At the r²SCAN level, a neutral vacancy on the Sc sublattice in InCu4Sc (space group F-43m) (scandium-rich environment) shows a formation energy of 2.7 eV.
At the r²SCAN level, a neutral Y vacancy in Y5Cu2Te (space group I4/mcm) (site 4c at 0 0 0, Y-rich) shows a formation energy of 1.1 eV.
At the r²SCAN level, a neutral vacancy on the Ba sublattice in Lu4Ba3O9 (space group R3) (under Ba-rich growth conditions, 3a site at x = 0, y = 0, z = 0.58) shows a formation energy of 7.8 eV.
At the r2SCAN+U+rVV10 level, a neutral vacancy on the Cl sublattice in TiOCl (space group Pmmn) (chlorine-rich environment) shows a formation energy of 4.2 eV.